Computed values

Crystal; Space group; Theory; Result
CsTl4I5; C2/m; GGA-PBE; atomic volume 46 A^3/atom
Ca5Ir9B2Sb2; P-6m2; GGA-PBE; E_form -0.6 eV/atom
Ni2MgH3; I4/mmm, No. 139; GGA-PBE; "theoretical density 5.02 g/cc; energy above the convex hull of competing phases -39 meV atom⁻¹; cohesive energy per atom 3.16 eV/atom; electronic DOS g(EF) 0.20 per eV per atom"
BiLu4O4Br; Imma, No. 74; DD-r²SCANH with spin-orbit coupling; calculated bandgap energy 1.7 eV
TlGaO2; Ima2; r²SCANh; calculated bandgap energy 3.4 eV
manganese tetrathiomolybdate (MnMoS4); I-4, No. 82; GGA-PBE; net spin moment 0.0 Bohr magnetons per atom
Gd2MnFeC4; P-4m2; r²SCAN; "theoretical density 8.03 g/cc; energy above the convex hull of competing phases 103 meV atom⁻¹; cohesive energy per atom 5.98 eV/atom; electronic DOS g(EF) 0.39 per eV per atom"
Sn2BaAs2; P-3m1, No. 164; HSE06; atomic volume 32 A^3/atom
Ga2Fe2Sr4O11; Cmmm, No. 65; r²SCAN+U; atomic volume 12 A^3/atom
Mn2BaAsO6; Cm, No. 8; r²SCAN; E_form -2.0 eV/atom
WZrSi; Pnma, No. 62; GGA-PBE; atomic volume 17 A^3/atom
Y7Pt8As5; P4/mmm; r²SCAN; atomic volume 20 A^3/atom